Simulation summary

Formula	Case	Functional	Remark	Core-level Zr 3d5/2 binding-energy shift (relative to the substrate's own line) [eV]
hydroxylated monoclinic ZrO2(-111), with 4.5 bridging OH per nm²	Zr atom (in C4H12N2Zr; bonded to 2 N, and to 4 O of the surface) of the adsorbed product of the step O-H* + O-Zr(NMe2)3* → (O)2Zr(NMe2)2* + HNMe2 (earlier: Zr(NMe2)4 binds at O-H and loses NMe2 as HNMe2), coverage 0.75 per nm²	PBEsol ΔSCF on r2SCAN+rVV10 geometries	its lab check passed, but had no case like this; the product may have lower forms; less sure for a transition metal in a compound	-0.88